With ωB97X-D3(BJ), we obtain for gaseous WCl5(py)⁺ (singlet, cation of: pentachloro(pyridine)tungsten) a largest chlorine–tungsten–nitrogen bond angle of 180 deg.